Formula & Symmetry & Case & Method & Remark & Result \\
\hline
RuFeIr4 & Pmmm & neutral Ir vacancy (next to 1 Fe, 7 Ir and 4 Ru), 36-atom cell & r2SCAN & doubtful & M$_{tot}$ per cell 17.05 μB \\
triclinic Zr$_3$S & P1 & neutral interstitial argon atom (Ar$_{i}$), calculated in a cell of 32 atoms & HSE06 & - & near-Fermi-level density of states (DOS, window half-width ≈ 0.4 eV) 0.565 states/eV per atom \\
Sr2LaInTe4 & P2/m & Se substituting for Te (next to 2 In, 1 La and 3 Sr), 1 in 16 & PBEsol & - & substitution energy -0.5 eV \\
NiMoO4 & Cmcm & (110) surface, 9.4 Å film & r2SCAN & - & CBM depth below vacuum 4.1 eV \\
monoclinic AlY$_4$Cl$_5$(010) & C2/m & 5.6 Å thick layer & r²SCAN+D3(BJ)-ATM & - & near-Fermi-level density of states (DOS, window half-width ≈ 0.2 eV) 0.729 states/eV per atom \\
triclinic Mg$_4$As$_3$P$_5$ & P1 & - & PBEsol & - & ΔH$_f$ -0.3 eV per atom \\
cubic MnTlCs$_2$Cl$_6$(110) & Fm$\bar{3}$m & 11.2 Å thick layer & PBEsol & - & near-Fermi-level density of states (DOS, window half-width ≈ 0.2 eV) 0.209 states/eV per atom; spin polarization around the Fermi energy 100 %; highest spin moment of any atom 4.139 μB \\
wurtzite boron monophosphide(10$\bar{1}$0) & P6$_3$mc & 8.3 Å thick layer & HSE06@PBE & - & E$_{vac}$ − E$_{VBM}$ 5.6 eV \\
monoclinic MoTiSe$_4$ & Cm & sheet, number of layers: 1 & r²SCAN+D3(BJ)-ATM & - & cleavage energy 0.3 J/m² \\
cubic AuNi$_4$Tb & F$\bar{4}$3m & neutral terbium-site vacancy (VTb), calculated in a cell of 24 atoms & HISS & - & near-Fermi-level density of states (DOS, window half-width ≈ 0.4 eV) 0.338 states/eV per atom; spin polarization around the Fermi energy -10.38 %; M$_{tot}$ per cell 30.34 μB; highest spin moment of any atom 5.913 μB \\
tetragonal CdLiCsTe$_2$ & I$\bar{4}$m2 & - & LDA & - & electron effective mass m* 0.16 mₑ \\
orthorhombic RhYMg & Pnma & aluminum dopant on a magnesium site (AlMg), 1 out of 8 & optB88-vdW & - & near-Fermi-level density of states (DOS, window half-width ≈ 0.4 eV) 0.535 states/eV per atom \\
cubic GaCo$_4$Se$_8$ & F$\bar{4}$3m & - & HSE06 & - & theoretical electronic band gap 0.0 eV \\
cubic Ir$_3$W & Pm$\bar{3}$m & molybdenum dopant on a tungsten site (MoW), 1 out of 8 & r2SCAN & - & cell length a 3.876 Å; average of the 12 shortest interatomic distances from the doping site 2.743 Å; volumetric strain based on volume per atom -0.068 % \\
monoclinic Cd$_5$STe$_4$ & Cm & thallium dopant on a cadmium site (TlCd) (site 1 of 5), 1 out of 15 & HSE06+D3(BJ) & doubtful: the cells may be in different spin or electronic states, so their differences needn't come from the stated change & theoretical width of the largest electronic gap close to E$_F$ 0.641 eV \\
AgAuYMg & - & (110) film, roughly 7 angstroms thick & HSE06 & - & WF 3.4 eV \\
monoclinic Sn$_2$Zn$_3$MgO$_8$ & C2/m & neutral tin-site vacancy (VSn), calculated in a cell of 28 atoms & PBEsol & - & M$_{tot}$ per cell 4 μB; highest spin moment of any atom 0.665 μB \\
Ag2ZnAsS4 & I-4 & neutral Ag-on-As antisite, 32-atom cell & r²SCAN+D3(BJ)-ATM & - & near-Fermi-level density of states (DOS, window half-width ≈ 0.4 eV) 0.226 states/eV per atom \\
monoclinic AlGaInScN$_4$ & Pm & - & PBEsol & - & D$_{calc}$ 5.054 g/cm³; average nearest-neighbor distance ⟨d$_{NN}$⟩ 1.959 Å; cell length a 5.420 Å; lattice parameter b 3.319 Å; c 5.707 Å; β angle of the conventional unit cell 90.23 degrees \\
hexagonal Sn$_3$Ru$_2$Ti$_3$ & P$\bar{6}$2m & - & PBEsol & - & ΔH$_f$ -0.4 eV per atom \\
Fe3ZnAl4 & P4/mmm & neutral C interstitial, 32-atom cell & BEEF-vdW & doubtful & near-Fermi-level density of states (DOS, window half-width ≈ 0.4 eV) 0.574 states/eV per atom; spin polarization around the Fermi energy -12.14 %; M$_{tot}$ per cell 4.726 μB; highest spin moment of any atom 1.416 μB \\
trigonal NiTi$_3$S$_6$ & P$\bar{3}$1c & tin dopant on a nickel site (SnNi), 1 out of 4 & LDA & doubtful: it includes the strain energy of another functional's geometry & substitution energy 0.6 eV \\
cubic Fe$_{11}$Si$_5$ & Pm$\bar{3}$m & antimony dopant on a silicon site (SbSi) (site 2 of 3), dopant: Sb, 5% & mTASK & - & near-Fermi-level density of states (DOS, window half-width ≈ 0.4 eV) 0.624 states/eV per atom; spin polarization around the Fermi energy -50.56 %; M$_{tot}$ per cell 101.5 μB; highest spin moment of any atom 2.775 μB \\
trigonal Bi$_2$AgPt(10$\bar{1}$0) & P$\bar{3}$m1 & 3.8 Å thick layer & HSE12 & - & near-Fermi-level density of states (DOS, window half-width ≈ 0.2 eV) 0.184 states/eV per atom \\
monoclinic Ge$_2$Si(001) & P2$_1$ & H-passivated thin film, t = 11.7 Å & PBEsol & - & E$_{vac}$ − E$_{VBM}$ 4.9 eV \\
LaCrF6 & Fm-3m & (001) surface, 4.2 Å film & PBEsol & - & E$_{vac}$ − E$_{VBM}$ 5.0 eV \\
tetragonal Mo$_2$NbTa(110) & P4/mmm & 9.0 Å thick layer & HSE06 & - & WF 4.6 eV \\
orthorhombic beryllium silicon nitride & Pna2$_1$ & manganese dopant on a silicon site (MnSi), 1 out of 8 & HSEsol & - & theoretical width of the largest electronic gap close to E$_F$ 1.933 eV; theoretical energy gap between occupied and unoccupied states 1.933 eV; M$_{tot}$ per cell 3 μB; highest spin moment of any atom 2.664 μB \\
rhombohedral IrKSe$_2$ & R$\bar{3}$m & - & PBEsol0 & - & theoretical electronic band gap 2.6 eV \\
rhombohedral PdPt$_2$Co(11$\bar{2}$0) & R$\bar{3}$m & 4.1 Å thick layer & WC & - & near-Fermi-level density of states (DOS, window half-width ≈ 0.2 eV) 1.522 states/eV per atom; spin polarization around the Fermi energy -61.77 %; highest spin moment of any atom 2.180 μB \\
triclinic PbCdBaSrTe$_4$ & P$\bar{1}$ & - & OFR2 & doubtful: it includes the strain energy of another functional's geometry & mixing enthalpy with respect to P2/m SrBa$_2$PbTe$_4$ and P2/m SrCd$_2$PbTe$_4$ 54.31 meV atom⁻¹ \\
tetragonal Sn$_6$Fe$_4$Mg(001) & I$\bar{4}$2m & 9.5 Å thick layer & r2SCAN & doubtful & spin polarization around the Fermi energy -41.74 % \\